polar orthorhombic HfO2 in Pca21, orthorhombic, Zr–O complex (Zr_Hf–O_i), charge -1, spin 1/2, about C1 symmetry, nucleus: O with 3 Hf at 2.05 to 2.15 Å, 2.48 Å from the atom with the most spin
functional: r2SCAN on HSE06 geometries
remark: this charge is never the stable one; the electron may be partly the host's own
oxygen-17 quadrupole coupling constant (QCC): 1.79 MHz
∫(ρ↑ − ρ↓) dV over the atom's Voronoi cell: 0.035 electrons